{"formula": "tetragonal ZrO2(101) covered by orthorhombic Mo2C(101)", "xc": "r2SCAN+rVV10", "remark": "this method failed a lab check: work of separation", "separation work [J m-2]": 1.90}
{"formula": "cubic Si(110) covered by tetragonal CuAlS2(101)", "xc": "r2SCAN+rVV10", "separation work [J m-2]": 1.47, "shortest distance across the interface [Å]": 2.24, "interface dipole Δ [eV]": -0.156}
{"formula": "P4/nmm HfSiS(001) on Fm-3m BaO(100)", "xc": "r2SCAN+rVV10 with HSE06 band edges", "remark": "this method failed a lab check: a barrier's change between two metals on one substrate", "n-type Schottky barrier height [eV]": 2.55, "p-type Schottky barrier height [eV]": 0.679}
{"formula": "GaAs/ZnSe on Ge(110)", "xc": "HSE06 + spin-orbit coupling", "remark": "this method failed a lab check: barrier for electrons", "conduction band offset Ec(ZnSe) − Ec(GaAs) [eV]": 0.0566, "experimental value": "the interface of GaAs with ZnSe: conduction band offset 0.059 eV (in size, 298 K, transverse acoustoelectric voltage spectroscopy)"}